At the hybrid DFT (HSE06) level, the HfSi₂C₃ (1 0 0) surface in Imm2 (slab thickness = 8.0 Å) shows a surface formation energy of 2.07 J m⁻².
According to DFT (PBEsol), a neutral Se-on-S antisite defect (Se_S) (site 2 of 3) in Zn₇S₆Se in Imm2 (28-atom supercell, referenced to the pure elements) has a formation energy E_f of 0.37 eV.
At the DFT (r2SCAN) level, the intermetallic FeCo₃Ga₂ (1 0 1) surface in P4/mmm (slab thickness = 10.8 Å) (remark: doubtful: the reference from which the result counts may be unsound) shows a surface formation energy of 2.52 J m⁻².
According to WC, a Ni substitutional on Zn (Ni_Zn) in chalcopyrite ZnGeAs₂ (dopant: Ni, 25%) has a calculated gap between the highest occupied and lowest unoccupied levels of 0.000 eV.
At the DFT (PBEsol) level, intermetallic Mg₂Sc₂Pd₃Pt₉ in I4/mmm shows a N(E) within ~0.4 eV of EF of 0.773 states/eV per atom and a ΔH_mix relative to MgScPd₆ (P4/mmm) and MgScPt₆ (P4/mmm) of -2.305 meV atom⁻¹.
According to DFT (r2SCAN), Ta3Nb3B8 in P-1 has a N(E) within ~0.4 eV of EF of 0.273 states/eV per atom and a ΔH_mix relative to Ta₃B₄ (Immm) and Nb₃B₄ (Immm) of -2.551 meV atom⁻¹.
According to MACE-MPA-0 (machine-learned potential), Ga₂SiSe in I4̄2d has an elastic stiffness constant C44 of 28.34 GPa, a highest zone-center phonon frequency of the computed cell of 315.6 cm⁻¹, a ν_VRH of 0.312, a longitudinal wave speed cL in a polycrystal of 4.415 km s⁻¹, a transverse elastic wave velocity in the polycrystal of 2.308 km s⁻¹ and a Debye temperature from elastic constants of 268.1 K.
At the hybrid DFT (HSE06) level, the La₃Co₂Si₂N₃ (1 0 0) surface in I4/mmm (slab thickness = 5.7 Å) shows a work function of 2.85 eV.
According to DFT-LDA, the (1 0 0) face of calcium zirconium oxide Ca₂Zr₃O₈ in C2/m (slab thickness = 10.5 Å) (remark: doubtful: it includes the strain energy of another functional's geometry) has a surface formation energy of 0.91 J m⁻².
At the DFT (PBEsol) level, Cd₄HgSeTe₄ in Cm shows a calculated band gap Eg of 0.18 eV.
According to hybrid DFT (HSE06), the (0 0 1) face of yttrium rhodium aluminum germanide Y₂RhAl₄Ge₂ in I4/mmm (slab thickness = 9.8 Å) (remark: doubtful) has a work function of 2.50 eV.
At the BEEF-vdW level, a Bi substitutional on Sn (Bi_Sn) (next to 3 Ag and 6 Lu) in intermetallic LuAgSn in P31m (1 of 9 replaced) shows a N(E) within ~0.4 eV of EF of 0.287 states/eV per atom.
At the mBEEF level, the (100) surface of Zr2TiN2 in C2/m (9.2 Å film) shows a N(E) within ~0.2 eV of EF of 0.801 states/eV per atom.
According to MGGAC, a neutral C interstitial defect (Cᵢ) in titanium copper selenide Ti₄CuSe₈ in I4̄m2 (periodic cell with 26 atoms) has a N(E) within ~0.4 eV of EF of 0.205 states/eV per atom.
According to DFT-LDA, a neutral Cl vacancy in SbTeCl in P3m1 (27-atom cell, from the pure elements) (remark: doubtful: it includes the strain energy of another functional's geometry) has a formation energy E_f of 2.28 eV.
According to M08-HX, the strontium lead telluride SrPbTe₂ in P3̄1m has a calculated band gap Eg of 3.59 eV.
According to r2SCAN-L, the barium lanthanum ruthenium oxide Ba₂LaRuO₆ in P1̄ (remark: not the ground state) has a calculated width of the largest electronic gap close to EF of 0.623 eV and a calculated gap between the highest occupied and lowest unoccupied levels of 0.623 eV.
At the DFT (PBEsol) level, a Ge substitutional on P (Ge_P) (site 4 of 4) in indium gallium phosphide In₂GaP₃ in Pmm2 (1 of 12 replaced) (remark: doubtful) shows a net μ_spin per cell of 0.096 Bohr magnetons and a largest local magnetic moment (spin contribution) of 0.012 Bohr magnetons.
According to hybrid DFT (HSE06), the lead tantalum oxide Pb₂Ta₁₅O₃₂ in R3̄ has an E_form of -2.65 eV atom⁻¹.
According to hybrid DFT (HSE06), a neutral vacant Mg site (Va_Mg) in intermetallic Ba₂MgAg₂ in P4/mbm (30-atom supercell, referenced to the pure elements) (remark: doubtful: it includes the strain energy of another functional's geometry) has a formation energy E_f of 0.47 eV.
At the r2SCAN+D3(BJ)-ATM level, the (1 1 0) face of potassium strontium rhodium hydride KSrRhH₆ in F4̄3m (slab thickness = 5.4 Å) shows an ionisation energy of 5.03 eV.
According to DFT (PBEsol), the CaBiO₂Cl (0 1 0) surface in P2₁/m (slab thickness = 6.1 Å) has a surface formation energy of 0.60 J m⁻².
At the DFT (PBEsol) level, Hg2InSe in C2/m shows a min. optical phonon freq. at Γ (imag. as negative) of 15.76 cm⁻¹.
According to PBEsol+D3(BJ), the (1 1 0) face of potassium copper hydride KCuH₂ in C2/m (slab thickness = 16.6 Å) has an electron affinity (EA) of 1.74 eV.
At the optB88-vdW level, the (1 0 0) face of gold indium telluride AuInTe₂ in P2₁ (slab thickness = 13.7 Å) shows an ionisation energy of 5.24 eV.
According to SOGGA, a neutral vacant Sr site (Va_Sr) (9-fold site) in strontium gold nitride Sr₆AuN in C2/m (periodic cell with 32 atoms) has a N(E) within ~0.4 eV of EF of 0.802 states/eV per atom.
According to MACE-MPA-0+D3(BJ) (machine-learned potential), a B substitutional on Si (B_Si) in Li₂CdSiO₄ in Pmn2₁ (1 of 4 replaced) has a substitutional energy of 3.53 eV.
At the DFT (PBEsol) level, a Cd substitutional on Mg (Cd_Mg) in magnesium carbide Mg₂C in Fm3̄m (1 of 32 replaced) shows a calculated width of the largest electronic gap close to EF of 0.739 eV and a calculated gap between the highest occupied and lowest unoccupied levels of 0.739 eV.
According to DFT (r2SCAN), Au5Ga2Ge2 in C2/m has a N(E) within ~0.2 eV of EF of 0.360 states/eV per atom.
According to DFT (r2SCAN), the (110) surface of MgRhCuSn in F-43m (4.4 Å film) has a work function of 3.73 eV.
At the WC level, Se on a lattice site (Se_C) in cubic diamond (C) (1 of 54 replaced) (remark: doubtful) shows a net μ_spin per cell of 0.201 Bohr magnetons and a largest local magnetic moment (spin contribution) of 0.016 Bohr magnetons.
At the SevenNet-l3i5 (machine-learned potential) level, the (11-20) surface of Zr2SbP in P63/mmc (3.8 Å film) (remark: doubtful) shows a surface formation energy of 1.26 J m⁻².